Computed values

B2GP-PLYP-D3(BJ)//ωB97X-D3(BJ) gives gaseous Ge(OH)4 (name: tetrahydroxygermane) (remark: not checked against measurements) an ionization energy without geometry relaxation of 11.98 eV, an adiabatic ionization energy of 11.01 eV, an adiabatic electron affinity of -0.08 eV and an anion VDE of 2.10 eV.
scalar-relativistic r2SCAN predicts that an isolated system of one neutral oxygen atom and one neutral cesium atom (lowest state found, head-on (180° c.m. scattering), c.m. energies) (remark: not checked against measurements) has a turning-point distance for a collision energy of 1000 eV of 0.4767 Å and a turning-point distance for a collision energy of 3000 eV of 0.3107 Å.
B2GP-PLYP-D3(BJ)//ωB97X-D3(BJ) gives gaseous SnMe3(OiPr) (name: isopropoxotrimethyltin) (remark: not checked against measurements) an ionization energy without geometry relaxation of 9.04 eV and an adiabatic ionization energy of 8.46 eV.
DD-PBE0 predicts that interstitial O in amorphous In-Ga-Zn oxide (In:Ga:Zn = 3:2:1) (at a site where it rests at charge 0 as a peroxide ion, with O bonded to Zn at 2.10 Å, In at 2.13 Å, In at 2.37 Å, and O bonded to Ga at 2.08 Å, In at 2.27 Å, In at 2.58 Å) (remark: a learned potential made the glass; not checked against measurements, and a related check on crystals missed; one site in one model) has an E_CBM - E(0/-2) of 1.11 eV and an E(0/-2) - E_VBM of 1.93 eV.
rev-vdW-DF2 on r2SCAN+rVV10 geometries gives the reaction Si-C + H2O → Si-OH + H-C of one molecule with one Si-C bond in amorphous Si₄₆N₃₂C₂₆H₂₈ (SiCN:H, [H] = 21 at.%) (single site chosen for a low-energy product: bond length 1.91 Å, Si under attack with 2 N and 2 C neighbors, departing C with 1 H and 3 Si neighbors and angles to the bond of 84°, 114° and 122°) (remark: the same calculation in r2SCAN+rVV10 missed its lab check on reaction energies; the glass is a bond-switching model; this glass's gap and easiest reactions may be those of defects) a Δ_rE relative to the infinitely separated molecule and glass, negative if exoergic of -1.62 eV.
r2SCAN + Boltzmann transport gives CaPd₅ (space group P6/mmm, no. 191) (remark: this method missed its lab check) a phonon-limited electron mean free path at 295 K along the a axis, calculated as ρλ divided by the phonon-limited resistivity of 5.60 nm, an electron mean free path λ along c at 295 K, from the ρλ product and the phonon-limited resistivity of 4.13 nm, a current-weighted electron MFP along a at 295 K of 6.92 nm and a current-weighted electron MFP along c at 295 K of 4.85 nm.
LAK on r2SCAN geometries gives an O atom (bonded to 1 In, 1 Ga and 1 Zn; to 2 In, 1 Ga and 1 Zn without the defect; 3.65 Å from the defect) at an O vacancy holding two H (charge 0; as two H on metals; the missing O was bonded to 2 Ga and 1 Zn; nearest metals Ga at 1.9 Å, Zn at 2.1 Å, Ga at 2.2 Å, In at 3.4 Å and Ga at 3.7 Å) in InGaZnO₄ in a low-density amorphous state at 5.24 g/cm³ (remark: such values missed their lab check; a learned potential made the glass) a ¹⁷O quadrupole coupling constant (C_Q) of 3.28 MHz.
r²SCAN predicts that a Zn atom (bonded to 4 O; 3.24 Å from the defect) at interstitial H (charge +1; as a hydroxyl; nearest metals Zn at 2.3 Å, Zn at 2.5 Å, Zn at 2.5 Å, In at 2.6 Å and In at 2.7 Å) in amorphous InGaZnO_x (In/Ga/Zn molar ratio 3/1/2) (remark: not checked against measurements; a learned potential made the glass; without the cell's charged background, about 0.2 eV higher per unit of positive charge; with the core hole its sign may differ) has an initial-state Zn 1s binding energy relative to the average for zinc in the defect-free film of -0.25 eV and a Zn 1s binding energy shift without final-state effects, relative to the same atom in the absence of the defect of -0.10 eV.
PBEsol gives Pca21-phase HfO₂ with tin on 6.25% of its cation sites and charge-uncompensated vacancies on 1.56% of its O sites (zero external stress, one Hf₃₀Sn₂O₆₃ SQS supercell, one domain, index 1 for the long axis and 3 for the polar axis, pointing along P relative to fluorite) (remark: not checked against measurements) a piezoelectric coefficient d33 of -1.8 pm/V, a piezoelectric coefficient d31 of -3.7 pm/V, a piezoelectric coefficient d32 of -2.2 pm/V, a piezoelectric coefficient d15 of -3.4 pm/V, a piezoelectric coefficient d24 of 7.4 pm/V and a thin-film piezoelectric coefficient d33,f along c, substrate-clamped of -3.54 pm/V.
r2SCAN with semicore states gives an O atom (bonded to 1 In, 2 Ga and 1 Zn at 1.91 to 2.33 Å) in amorphous InGaZnO_x (In/Ga/Zn molar ratio 1/3/2) (quenched structure 1, no defects) (remark: such values missed their lab check; a learned potential made the glass; the sign means little, as η is near 1) a ¹⁷O quadrupole coupling constant (C_Q) of 1.94 MHz.
PBE0-D3(BJ) on r2SCAN+rVV10 geometries gives the reaction Si-O + H2O → Si-OH + H-O of one molecule with one Si-O bond in glassy CaMgSi₂O₆ (one scissile bond of 1.91 Å chosen for a low-energy product, 5 O around the attacked Si, 2 Si and 1 Mg around the leaving O at 93° and 138° to the scissile bond) (remark: not checked against measurements; a learned potential made the glass; other bonds change too; the search is unsure in glasses with a metal) a ΔE(free molecule + empty glass → pre-reaction complex) of -0.60 eV.
RPBE + defect scattering theory predicts that interstitial N in Rh (space group Fm-3m) has a dilute-limit defect resistivity per at.% of 2.26 μΩ cm per at.%.